First-principles data

HSE06 hybrid DFT gives the oxygen vacancy with an added hydrogen atom near the interface of orthorhombic HfO₂(100) deposited on amorphous SiO₂ (offset 0.7 Å from interface no. 1 toward the interior of the orthorhombic HfO₂) (remark: one site in one model; the defect moves or rebonds away from this site; the passivant doesn't stay bonded at the defect; its depth differs with its charge; not checked against measurements) a binding energy (positive if bound) relative to a free H atom (charge +2 before and after) of -0.09 eV, a binding energy (positive if bound) relative to a free H atom (Fermi level at the VBM of orthorhombic HfO2) of 5.64 eV and a binding energy (positive if bound) relative to a free H atom (Fermi level at mid-gap of orthorhombic HfO2) of 2.62 eV.